Within optB88-vdW//rev-vdW-DF2, SiClN(CH$_{3}$)$_{2}$(ads) → SiN(CH$_{3}$)$_{2}$(ads) + Cl(ads) on tetragonal MoSi$_{2}$(110) (Mo/Si termination) (remark: the same calculation in rev-vdW-DF2 missed its lab check) is found to have an energy barrier for the surface reaction from the adsorbed initial state of 0.37 eV. An O atom (bonded to 2 In and 1 Ga; 3.90 Å from the defect) at interstitial H (charge +1; as a hydroxyl; nearest metals Zn at 2.3 Å, In at 2.5 Å, Zn at 2.6 Å, In at 2.6 Å and In at 2.8 Å) in a-InGaZnO (In:Ga:Zn = 2:2:1) was studied in HSE06 on r²SCAN geometries (remark: such values missed their lab check; a learned potential made the glass), where its ¹⁷O QCC (C_Q) equals 3.17 MHz. the gas-phase reaction Ti(N(CH3)2)4 + SiH(NH2)3 → TiH(N(CH3)2)3 + Si(NH2)3(N(CH3)2) (second reactant: a molecular model of a hydride on nitride; surface modeled: silicon nitride) was studied in ωB97M-V//ωB97X-D3(BJ) (remark: not checked against measurements), where its ΔH‡ (298 K, singlet path, vs. separated reactants) equals 52.1 kJ/mol. Within ωB97X-D3(BJ), gaseous CF3OCF=CF2⁻ (doublet, anion of: perfluoro(methyl vinyl ether)) is found to have a highest Hirshfeld spin population among the fluorine atoms of 0.07, a minimum Hirshfeld atomic spin population ρ$_{s}$(C) of 0.01, a highest Hirshfeld spin population among the carbon atoms of 0.49 and an unpaired spin population on oxygen from Hirshfeld analysis of 0.03. a 3-layer-thick H-MoTe$_{2}$ film stacked AbA-CaC-AbA (bottom-up stacking notation, uppercase anions) was studied in rev-vdW-DF2 (remark: not checked against measurements), where its theoretical band gap equals 0.9 eV. Within HSE06, $\mathrm{Tc_{Si}}$ in diamond cubic silicon (charge +1, spin 1, about Td symmetry, nucleus: Si with 3 Si at 2.36 Å and 1 Tc at 2.42 Å, 2.42 Å from the atom with the most spin, mean of 4 alike) (remark: not fully relaxed; the isotropic part lacks core polarization) is found to have a ²⁹Si HFC A$_{xx}$ (principal value of smallest magnitude) of 27.0 MHz, an intermediate-magnitude principal value of the ²⁹Si hyperfine tensor of 27.0 MHz and a largest-magnitude principal value of the ²⁹Si hyperfine tensor of 34.2 MHz. Within harmonic transition-state theory on r²SCAN+rVV10//rev-vdW-DF2, the surface reaction WOF$_{4}$(ads) + Si(ads) → WOF$_{3}$(ads) + SiF(ads) on W(110) (remark: the same calculation in rev-vdW-DF2 missed its lab check on barriers) is found to have a log10(k$_{f}$/s⁻¹) at 200 °C, per site at unit coverages of 7.8, a log10(k$_{f}$/s⁻¹) at 300 °C, per site at unit coverages of 8.7, a log10(k$_{f}$/s⁻¹) at 400 °C, per site at unit coverages of 9.3 and a log10 of the backward rate constant in site⁻¹ s⁻¹ at 300 °C and unit coverages of -1.2. An In atom (bonded to 6 O at 2.08 to 2.34 Å) in amorphous InGaZnO$_{4}$ generated with a cooling rate of 3 K/ps (quenched, defect-free, sample ID 7) was studied in r2SCAN (remark: such values missed their lab check, which had only other elements; a learned potential made the glass), where its ¹¹⁵In quadrupolar coupling constant C_Q equals -225 MHz and its quadrupole asymmetry parameter η equals 0.34. Within PBEsol, ZrO$_{2}$:Y,Nb (3.12 and 3.12 cat%, respectively) in the monoclinic P21/c phase (σ = 0, single SQS configuration, Zr$_{30}$YNbO$_{64}$) (remark: not checked against measurements) is found to have a relative energy with respect to the ferroelectric Pca2_1 phase of -49.7 meV per formula unit. the reaction Rh(C2H4)2(acac)(g) + 7 HCOOH(g) → Rh(s) + 16 CO(g) + 29/2 H2(g) (acac: acetylacetonate) was studied in CCSD(T) with measured sublimation enthalpies, where its enthalpy of reaction at 298 K equals 11.37 eV. Within r²SCAN-D4//ωB97X-D3(BJ), IF$_{5}$⁻ formation by electron attachment to gas-phase IF$_{6}$ with loss of a neutral fluorine atom (remark: not checked against measurements) is found to have a thermodynamic threshold energy at 0 K of -1.17 eV. Within optB88-vdW//rev-vdW-DF2, Al(CH3)3 adsorbed on Al-terminated Al3Ti(110) (remark: the same calculation in rev-vdW-DF2 missed its lab check on binding energies; some starts fell apart, so it may be short-lived) is found to have a harmonic Gibbs free energy of adsorption at 10 Pa and 200 °C of 0.51 eV, a harmonic Gibbs free energy of adsorption at 10 Pa and 300 °C of 0.79 eV and a harmonic Gibbs free energy of adsorption at 10 Pa and 400 °C of 1.06 eV. Within r2SCAN, the $\mathrm{O_{i}}$–$\mathrm{W_{Hf}}$ pair in ordered Hf$_{0.5}$Zr$_{0.5}$O$_{2}$ (space group Pc) (+2 charge state, polar o-phase, Hf and Zr ordered on alternate (001) planes, O site with O–Zr = 2.04–2.16 Å (×2) and O–Hf = 2.13 Å (×1)) (remark: such values missed their lab check, which had only other elements) is found to have an initial-state Zr 3d core-level binding energy shift relative to the pristine crystal for an atom 2.7 Å from the defect center of 0.23 eV, an initial-state Zr 3d core-level binding energy shift relative to the pristine crystal for an atom 2.9 Å from the defect center of 0.29 eV and an initial-state Hf 4f core-level binding energy shift relative to the pristine crystal for an atom 3.9 Å from the defect center of 0.31 eV. The reaction MoO2Cl2 → MoO2Cl* + Cl* at a full inhibitor layer of butanethiol (bound by BuSH → C4H9S* + H*; 5.1 per nm²), less one molecule per cell, on bare C54-TiSi2(001) (1.57 nm² cell) was studied in r²SCAN+rVV10 (remark: not checked against measurements; other bonds change too; the slab has a lower form), where its energy of the adsorbed products relative to the separated reactants equals -2.47 eV. Gd-for-Al substitution at the (21$\bar{3}$0) 180° domain wall of wurtzite-structure AlN (array of kinks spaced 2.5 cells apart on an IDB*, wall moves as the kinks move, defect of charge 0, wall area 82 Å²/defect) was studied in LDA on r²SCAN+rVV10 geometries (remark: not checked against measurements), where its migration barrier for the domain-wall step through the defect, easier direction equals 0.746 eV, its activation energy for the domain wall to step through the defect (harder direction) equals 0.783 eV, its overall energy barrier for the domain wall to pass the defect, easier direction equals 1.112 eV, its highest overall energy barrier for domain-wall motion past the defect in the harder direction equals 1.125 eV and its pristine-wall migration barrier for the same area of wall equals 0.976 eV. the gas-phase reaction Pt(CH3)2(cod) → Pt(CH3)2 + cod (cod: 1,5-cyclooctadiene) was studied in CCSD(T)//PBE0-D3(BJ) (remark: not checked against measurements), where its enthalpy of reaction at 298 K equals 234.5 kJ/mol. Within optB88-vdW//r²SCAN+rVV10, the reaction Ru(cymene)(chd) → Ru(cymene)* + chd (Ru(cymene)(chd) = (1,3-cyclohexadiene)(p-cymene)ruthenium) on β-Si3N4(0001) with 6.0 OH and 6.0 NH per nm² (1.50 nm² cell) (remark: not checked against measurements; the slab has a lower form) is found to have a reaction energy including product desorption, relative to the separated reactants of 2.35 eV. Within LDA on r²SCAN geometries, slip on (101) with slip vector [010] in dinickel silicide (space group Pnma) (spacing of the two atomic layers either side of the cut: 0.77 Å, lattice constants in the order b < a < c) (remark: not checked against measurements) is found to have a γ$_{us}$ (normal relaxation only) of 1999 mJ/m². Within HSE06 (relaxed in HSE06), a single water molecule incorporated molecularly or as two hydroxyl groups in amorphous indium gallium zinc oxide (In:Ga:Zn = 1:3:2) (sites beside voids, averaged) (remark: a learned potential made the glass; not checked against measurements, and a related check on crystals missed) is found to have an energy of two hydroxyls relative to the intact molecule of -0.49 eV. H2 adsorbed on Ru(0001) precovered with 2.0 CH2CHCHCH2 per nm² (1.02 nm² cell) was studied in RPBE//rev-vdW-DF2 (remark: the same calculation in rev-vdW-DF2 missed its lab check on clean surfaces; an adsorbed state may be short-lived), where its adsorption energy (negative values indicate binding) equals -0.17 eV. the elementary step *SiI$_{2}$N(C(CH$_{3}$)(NCH(CH$_{3}$)$_{2}$))(CH(CH$_{3}$)$_{2}$) → *iPr-amd + *SiI$_{2}$ on CoSi(100) (Co/Si-terminated) (iPr-amd: N,N'-diisopropylacetamidinate) was studied in rev-vdW-DF2 (remark: not checked against measurements), where its energy of reaction with all species adsorbed separately equals -1.11 eV. Within PBEsol, polar orthorhombic (Pca21) Hf$_{0.5}$Zr$_{0.5}$O$_{2}$ with Ga on 6.25% of the cation sites and compensating vacancies on 1.56% of the O sites (stress-free, one Hf$_{15}$Zr$_{15}$Ga$_{2}$O$_{63}$ SQS, most favourable unconstrained ferroelectric reversal path identified in a cell of 32 f.u.) (remark: not checked against measurements) is found to have a ferroelectric switching energy barrier of 29.2 meV per formula unit. N$_{2}$O adsorbate on a hydroxylated Y$_{2}$O$_{3}$(111) surface (bixbyite structure) with a bridging OH coverage of 3.1 per nm² (adsorbed as the whole molecule, 0.52 per square nanometre) was studied in HSE06-D3//r²SCAN+rVV10 (remark: not checked against measurements), where its E$_{ads}$ (negative for stable adsorption) equals -0.35 eV. The adsorbed product of the step O-HfCl3* + H2O2 → O-HfCl2(OOH)* + HCl (earlier: HfCl4 binds at O-H and loses Cl as HCl) on (101)-oriented α-cristobalite SiO$_{2}$ with a single-silanol surface concentration of 4.9 × 10¹⁴ cm⁻² (at a coverage of 0.61/nm²) was studied in r²SCAN on r²SCAN+rVV10 geometries (remark: the product may have lower forms), where its adsorbate-induced VL shift vs. the surface before adsorption equals 0.01 eV.